First-principles data

[GGA-PBEsol] α-cristobalite SiO2(101) slab bearing 4.9 single silanols (≡Si-OH) per square nanometer of surface, band of the rock of CH3 bonded to N (mixed with the bend of NH bonded to Hf and N; the lower in wavenumber of 2 such; one mode per cell) at the reacting site after the step O-HfCl3* + Me2NNH2 → O-HfCl2(NHNMe2)* + HCl (earlier: HfCl4 binds at O-H and loses Cl as HCl), lateral cell size 1.6 nm² (remark: not checked against measurements; the product may have lower forms; rough, from few k-points): in-plane IR intensity per cell (x + y) = 2.8 km/mol